monoclinic NbVO₅ (space group No. 9), +4.5% uniaxial strain along [001] / GGA-PBE (remark: doubtful) / CBM effective mass: 1.54 m_e
monoclinic HfPtS₄ (space group No. 10), -1.5% uniaxial strain along [100] / PBE+D3(BJ) / CBM effective mass: 0.42 m_e
Zn3SeTe2 (space group I-4m2) / GGA-PBEsol / CBM effective mass: 0.08 m_e
P2Se5 (space group Fdd2), -2.4% biaxial strain in the (100) plane / GGA-PBEsol (remark: doubtful) / CBM effective mass: 0.57 m_e
orthorhombic ordered WSe₁.₅Te₀.₅ (space group No. 44), -1.5% biaxial strain in the (010) plane, other dimensions held / PBE+D3(BJ) (remark: doubtful) / CBM effective mass: 0.40 m_e
orthorhombic ZnSiN2 (space group Pna21), +3% uniaxial strain along [010] / mBJ / CBM effective mass: 0.35 m_e
orthorhombic SnZnO₂ (space group No. 39) / GLLB-SC / CBM effective mass: 0.56 m_e
orthorhombic Mg₄Zn₃O₇ (space group No. 44), +2% biaxial strain in the (010) plane / GGA-PBE / CBM effective mass: 0.26 m_e
cubic Sr₂AlBiO₆ (space group No. 225) / r²SCAN / CBM effective mass: 0.21 m_e
PbAs2S4 (space group Pnma) / GGA-PBE / CBM effective mass: 0.26 m_e
monoclinic ordered Hf₀.₂₅Ti₀.₇₅O₂ (space group No. 6), +1% biaxial strain in the (001) plane / SCAN / CBM effective mass: 1.46 m_e
SnSi3O8 (space group C2), at 10 GPa / GGA-PBE / CBM effective mass: 0.55 m_e
monoclinic Ga₃Al₃As₂Sb₄ (space group No. 8), -2.4% biaxial strain in the (100) plane, other dimensions held / MS2 / CBM effective mass: 0.15 m_e
orthorhombic InGaAlP₃ (space group No. 44) / rSCAN / CBM effective mass: 0.17 m_e
orthorhombic ScBa₂TaO₆ (space group No. 38) / GGA-PBE / CBM effective mass: 0.63 m_e
HfGe3Si2N8 (space group Pm) / GGA-PBE / CBM effective mass: 0.34 m_e
Ga2SeS, sheet, +2% uniaxial strain along a shortest lattice vector, other dimensions held / revTPSS / CBM effective mass: 0.19 m_e
monoclinic MgCd₂ZnS₄ (space group No. 8), on the lattice of MgCd2ZnSe4 / vdW-DF-C09 / CBM effective mass: 0.14 m_e
orthorhombic Ba₃Ti₂SnO₉ (space group No. 65), at 2.5 GPa / GGA-PBE (remark: doubtful) / CBM effective mass: 1.56 m_e
rhombohedral MgZn₄S₃Se₂ (space group No. 160), -2.4% biaxial strain in the (0001) plane, other dimensions held / vdW-DF-cx / CBM effective mass: 0.16 m_e
monoclinic ordered Cd₀.₅Hg₀.₅I₂ (space group No. 12) / DFT-LDA / CBM effective mass: 0.35 m_e
trigonal Ge₃SSeTe (space group No. 156) / GGA-PBE / CBM effective mass: 0.35 m_e
orthorhombic HfWO₅ (space group No. 31), -1.5% uniaxial strain along [001] / r²SCAN / CBM effective mass: 0.84 m_e
SiTe2 (space group I-42d) / revPBE / CBM effective mass: 0.58 m_e